Calculated properties

Crystal & System & Method & Remark & Result \\
\hline
oxygen vacancy with incorporated nitrogen near the interface between amorphous Al$_{2}$O$_{3}$ and the amorphous InGaZnO$_{4}$ beneath it & within non-crystalline Al$_{2}$O$_{3}$, 2.0 Å from interface no. 1 & TASK & one site in one model; a metastable level in HSE06; the defect moves or rebonds away from this site; includes a wider rearrangement of the stack; an unsure charge correction; the same calculation in HSE06 missed its lab check & transition level above valence band of amorphous InGaZnO4 (+4/+3) 1.14 eV \\
oxygen vacancy with incorporated sulfur near the interface between amorphous SiO$_{2}$ and the amorphous InGaZnO$_{4}$ beneath it & within non-crystalline InGaZnO$_{4}$, 0.7 Å from interface no. 2 & r²SCAN & one site in one model; a metastable level in HSE06; the glass itself may hold the carrier; the same calculation in HSE06 missed its lab check & transition level above valence band of amorphous InGaZnO4 (+1/0) 0.34 eV \\